Calculated properties

We ran r2SCAN+rVV10 on an unsupported 6-cation-layer Hf0.5Zr0.5O2 (101) slab cleaved from the tetragonal P42/nmc phase (indexed on a 3.6 × 3.6 × 5.2 Å cell, Hf and Zr in alternate planes, with 2 H2O taken up on each face, doped with 2 Y for Hf and 1 O vacancy per 45 Å² cell, dopants in the middle layers) (remark: not checked against measurements; sensitive to the arrangement of H; the k-mesh can miss a band edge) and found that its ionisation energy (face with the higher vacuum level before doping) is 6.89 eV, its ionisation energy (face with the lower vacuum level before doping) is 6.34 eV, its electron affinity (face with the higher vacuum level before doping) is 2.68 eV, its electron affinity (face with the lower vacuum level before doping) is 2.12 eV and its computed band gap (counting any surface states) is 4.21 eV.
We ran one-shot HSE06 on r2SCAN+rVV10 orbitals and geometries on a (-201)-cut slab of θ-Al2O3 (C2/m) with 6 cationic layers and vacuum on both sides (2 H2O adsorbed per side per 41 Å², (2×1) surface unit cell, indices of the 11.8 × 2.9 × 5.6 Å bulk cell) (remark: not checked against measurements; sensitive to the arrangement of H; the k-mesh can miss a band edge) and found that its ionisation energy (mean of both faces) is 8.32 eV, its electron affinity (mean of both faces) is 2.38 eV and its computed band gap (counting any surface states) is 5.94 eV.
We ran one-shot HSE06 on r2SCAN+rVV10 orbitals and geometries on a free-standing (-111) film of 6 cation layers cut from monoclinic (P21/c) HfO2 (bare, doped with 2 La for Hf and 1 O vacancy per 44 Å² cell, dopants in the second cation layer) (remark: not checked against measurements; includes a move of the O vacancy to the surface; the k-mesh can miss a band edge) and found that its ionisation energy (face near the dopants) is 7.61 eV, its electron affinity (face near the dopants) is 2.13 eV, its electron affinity (far face) is 2.11 eV and its computed band gap (counting any surface states) is 5.48 eV.
We ran one-shot HSE06 on r2SCAN+rVV10 orbitals and geometries on an unsupported 6-cation-layer HfO2 (101) slab cleaved from the tetragonal P42/nmc phase (indexed on a 3.6 × 3.6 × 5.2 Å cell, with 2 H2O taken up on each face, doped with 1 Al for Hf and 1 interstitial H per 45 Å² cell, dopants in the second cation layer at the face with the lower vacuum level before doping) (remark: not checked against measurements; the doped film is only metastable; sensitive to the arrangement of H; the k-mesh can miss a band edge) and found that its ionisation energy (face with the higher vacuum level before doping) is 7.71 eV, its ionisation energy (face with the lower vacuum level before doping) is 7.78 eV, its electron affinity (face with the higher vacuum level before doping) is 1.68 eV, its electron affinity (face with the lower vacuum level before doping) is 1.76 eV and its computed band gap (counting any surface states) is 6.02 eV.
When an unsupported 6-cation-layer Hf0.5Zr0.5O2 (101) slab cleaved from the tetragonal P42/nmc phase ((hkl) relative to a 3.6 Å × 3.6 Å × 5.2 Å cell, planes alternately Hf and Zr, adsorbate-free, 2 Sc on Hf sites with 1 V_O per 45 Å² cell, dopants one cation layer below the surface) is calculated with r2SCAN+rVV10 (remark: not checked against measurements; the doped film is only metastable; the k-mesh can miss a band edge), the ionisation energy (face near the dopants) is 6.17 eV, the ionisation energy (far face) is 7.15 eV, the electron affinity (face near the dopants) is 1.87 eV, the electron affinity (far face) is 2.84 eV and the computed band gap (counting any surface states) is 4.30 eV.
When a free-standing (001) film of 4 cation layers cut from tetragonal (P42/nmc) ZrO2 (indexed on a 3.6 × 3.6 × 5.2 Å cell, with 2 H2O taken up on each face per 26 Å² cell) is calculated with r2SCAN+rVV10 (remark: the same calculation in HSE06 missed its lab check; it may have no barrier to the lower form; sensitive to the arrangement of H; only metastable; the k-mesh can miss a band edge), the ionisation energy (from the bulk band edge, mean of both faces) is 5.37 eV.
We ran one-shot HSE06 on r2SCAN+rVV10 orbitals and geometries on a free-standing slab model of the anatase (I41/amd) TiO2 (101) surface containing 6 cation layers (2 Gd_Ti and 1 V_O in a bare 2×1 cell of 39 Å², dopants in the first subsurface cation layer) (remark: not checked against measurements; the k-mesh can miss a band edge; 4f levels left out) and found that its ionisation energy (face near the dopants) is 7.89 eV and its ionisation energy (far face) is 8.39 eV.
When a freestanding (100)-oriented HfO2 thin film 6 cation layers thick, cut from the ferroelectric orthorhombic Pca2_1 phase (polar axis c, 1×2 cell, bare, 1 Be for Hf and 1 O vacancy per 51 Å² cell, dopants in the middle layers) is calculated with r2SCAN+rVV10 (remark: not checked against measurements; the doped film is only metastable; the k-mesh can miss a band edge), the ionisation energy (face with the higher vacuum level) is 7.68 eV, the ionisation energy (face with the lower vacuum level) is 7.52 eV, the electron affinity (face with the higher vacuum level) is 3.51 eV, the electron affinity (face with the lower vacuum level) is 3.35 eV and the computed band gap (counting any surface states) is 4.16 eV.